1. Ra2NpO2(PO4)2 in #12: r²SCAN energy of formation -3.02 eV/atom
2. Mg2CoB6 in #55: r²SCAN elastic constant (C44) 112 GPa, elastic constant (C55) 123 GPa, elastic constant (C66) 213 GPa
3. LaCo5Ga7 in #44: r²SCAN volume 14.6 Å³/atom
4. Cm2CBr2 in #164: r²SCAN+rVV10 volume 24.9 Å³/atom
5. tetragonal germanium phosphide in #107: r²SCAN mean Bader basin volume (Ge) 15.6 Å³, mean Bader basin volume (P) 20.1 Å³
6. RbBaSiO3(OH) in #4: r²SCAN nearest neighbours (H–O) 1.00 Å, nearest neighbours (Si–O) 1.62 Å, nearest neighbours (Ba–O) 2.62 Å, nearest neighbours (Rb–O) 2.78 Å
7. Sc2ZrSn in P4/mmm: r²SCAN sizes of spin moments (with spin-orbit coupling, Sc) 0.46 μB, sizes of spin moments (with spin-orbit coupling, Zr) 0.74 μB, net spin moment (with spin-orbit coupling) 2.34 μB per formula unit
8. KPdUSe3 in #63: r²SCAN+rVV10 electron density of states mass 6.1 m_e, effective density of conduction states at 300 K 3.8e+20 per cm³, distance to the next conduction band of its spin 0.00 eV, hole mass 2.8 m_e, hole density of states mass 6.7 m_e, effective density of valence states at 300 K 4.4e+20 per cm³
9. CaCoP2O7 in P21/c: r²SCAN+U quadrupole coupling size (Co) 80.0 MHz, highest NQR line (Co) 15.7 MHz
10. Ba6RhAs2I3 in #12: HSE06 calculated least direct gap 1.97 eV, calculated band gap with spin-orbit coupling 1.94 eV, calculated least direct gap with spin-orbit coupling 1.96 eV
11. TiZnSb in #129: r²SCAN mean interband ε2 from 800 to 2500 nm 15
12. CsFe3(SeO3)2F6 in #164: r²SCAN+U field gradient Vzz (O) 13.5 ×10²¹ V/m², field gradient's asymmetry (O) 0.27, quadrupole coupling size (O) 8.38 MHz, highest NQR line (O) 2.48 MHz, field gradient Vzz (F) 11.8 ×10²¹ V/m², field gradient's asymmetry (F) 0.07
13. LaTc2C2 in #70: r²SCAN states at the Fermi level 0.41 per eV per atom
14. NpH2Br in #166: r²SCAN+rVV10 mean Bader basin volume (Np) 19.6 Å³, mean Bader basin volume (H) 7.4 Å³, mean Bader basin volume (Br) 33.1 Å³
15. Sc2Ti2Sn2O in #139: r²SCAN sizes of spin moments (with spin-orbit coupling, Ti) 0.69 μB
16. YMg5 in #123: r²SCAN net moment 0.00 μB/atom